First-principles data

Compound & Symmetry & Case & Theory & Result \\
\hline
Mn$_{2}$Ga$_{3}$ & P4/m & antiferromagnetic order between adjacent (001) planes & GGA-PBEsol & electronic density of states near the Fermi level (within about 0.4 eV) 0.549 states/eV per atom; largest local spin magnetic moment μ$_{spin}$ 2.529 μB; ΔE vs. FM start -3.77 meV per Mn atom \\
Ba$_{2}$Mg$_{4}$CoPt & Amm2 & Amm2 configuration, 67% heteroatomic pairs & HSE & electronic density of states near the Fermi level (within about 0.4 eV) 0.494 states/eV per atom; spin polarization near E$_{F}$ -0.02 %; largest local spin magnetic moment μ$_{spin}$ 1.971 μB \\
Mo2PdNiSi2 & F-43m & - & optPBE-vdW & electronic density of states near the Fermi level (within about 0.4 eV) 1.015 states/eV per atom; spin polarization near E$_{F}$ 11.71 %; largest local spin magnetic moment μ$_{spin}$ 1.190 μB \\
V2NiRu7Si6 & Fmm2 & -1.5% biaxial strain in the (001) plane & r²SCAN & electronic density of states near the Fermi level (within about 0.4 eV) 0.492 states/eV per atom; ΔE vs. the undeformed cell 8.588 meV/atom; average in-plane stress (σ$_{xx}$ + σ$_{yy}$)/2 (tensile > 0) -7.090 GPa \\
Ge$_{5}$Te$_{6}$ & R$\bar{3}$m & - & optB88-vdW & electronic density of states near the Fermi level (within about 0.4 eV) 0.502 states/eV per atom \\
Ta$_{2}$NbMo$_{3}$ & I4/mmm & - & LDA (VWN) & electronic density of states near the Fermi level (within about 0.4 eV) 0.756 states/eV per atom \\
Li7Nb12N24 & P-1 & - & HSE & electronic density of states near the Fermi level (within about 0.4 eV) 0.113 states/eV per atom \\
BaLuP$_{2}$O$_{8}$ & P$\bar{3}$m1 & under biaxial strain of -2% in the (0001) plane & HSE & electronic density of states near the Fermi level (within about 0.4 eV) 0.635 states/eV per atom; ΔE vs. the undeformed cell 5.414 meV/atom; average in-plane stress (σ$_{xx}$ + σ$_{yy}$)/2 (tensile > 0) -2.837 GPa \\
SrPtSbAs & Cm & - & r²SCAN & electronic density of states near the Fermi level (within about 0.4 eV) 0.313 states/eV per atom \\
Sb4Al3P6As & R3m & - & MS-PBEl & electronic density of states near the Fermi level (within about 0.4 eV) 0.259 states/eV per atom \\
TiMo$_{2}$ & P6$_{3}$/mmc & - & r²SCAN & electronic density of states near the Fermi level (within about 0.4 eV) 0.693 states/eV per atom \\
TiMo$_{3}$Se$_{6}$Te$_{2}$ & Imm2 & under biaxial strain of +0.75% in the (010) plane & r2SCAN+D3(BJ) & electronic density of states near the Fermi level (within about 0.4 eV) 0.425 states/eV per atom; ΔE vs. the undeformed cell 1.143 meV/atom; average in-plane stress (σ$_{xx}$ + σ$_{yy}$)/2 (tensile > 0) 1.290 GPa \\